Within r2SCAN, Rb3Sc(AsO4)2 in P-3m1 is found to have a nearest-neighbour As–O distance of 1.65 Å, a nearest-neighbour Sc–O distance of 2.10 Å and a nearest-neighbour Rb–O distance of 2.70 Å.
CaScAgIn in F-43m was studied in r2SCAN, where its nearest-neighbour Ca–Ag distance equals 3.13 Å, its nearest-neighbour Ca–In distance equals 3.13 Å and its nearest-neighbour Sc–Ag distance equals 3.13 Å.
Within r2SCAN, LiCo5Se8 in F-43m is found to have a nearest-neighbour Co–Se distance of 2.35 Å and a nearest-neighbour Li–Se distance of 2.43 Å.
TbHoNCl3 in C2/m was studied in r2SCAN+rVV10, where its nearest-neighbour Ho–N distance equals 2.21 Å, its nearest-neighbour Tb–N distance equals 2.29 Å, its nearest-neighbour Ho–Cl distance equals 2.72 Å and its nearest-neighbour Tb–Cl distance equals 2.76 Å.